{"compound": "free-standing 8-cation-layer (112̄0) slab of hexagonal P-3m1 La₂O₃", "system": "indexed on a 3.9 × 3.9 × 6.1 Å cell, with 4 H2O taken up on each face per 41 Å² cell", "method": "one-shot HSE06 on r²SCAN+rVV10 orbitals and geometries", "remark": "not checked against measurements", "energy relative to bulk hexagonal (P-3m1) phase and free H₂O at 0 K [meV per cation]": -234.0}